With HSE06 ΔSCF on r²SCAN geometries, we obtain for the Sr_Hf-Y_Hf associate in HfZrO4 (HZO) [Pc] (polar orthorhombic phase, Hf and Zr in alternate (001) planes, charge -1, atom: Sr with 8 O at 2.33 to 3.00 Å, part of the defect) (remark: such values missed their lab check, which had only other elements) a ΔEB(Sr 3d) relative to Sr_Hf (q = -2) of 1.13 eV.
With PBEsol ΔSCF on r²SCAN geometries, we obtain for the Sr_Hf-F_i associate in baddeleyite-type hafnium oxide (charge -3, atom: Sr with 7 O at 2.31 to 2.52 Å and 1 F at 2.48 Å, part of the defect) (remark: such values missed their lab check, which had only other elements) a ΔEB(Sr 3d) relative to Sr_Hf (q = -2) of 0.09 eV.